Formula & Functional & Remark & Result \\
\hline
orthorhombic NiSi(011)/monoclinic HgCdO2(100) & r2SCAN+rVV10 & this method failed a lab check: work of separation & work of separation W_sep 2.04 J m-2 \\
rhombohedral BaSnF6(11-20)/cubic C(100), coincidence cell 2 & r2SCAN+rVV10 & - & work of separation W_sep 0.287 J m-2; shortest interfacial contact distance 2.75 Å; interface dipole Δ 0.0937 eV \\
orthorhombic Ag3Sn(100)/γ′-Cu3Al(001) & r2SCAN+rVV10 & - & work of separation W_sep 2.24 J m-2; shortest interfacial contact distance 2.57 Å; work function difference (film minus the substrate) -0.310 eV \\
orthorhombic OsP2(101)/tetragonal ZnGeAs2(100) & r2SCAN+rVV10 & - & work of separation W_sep 1.59 J m-2; shortest interfacial contact distance 2.34 Å; interface dipole Δ 0.962 eV \\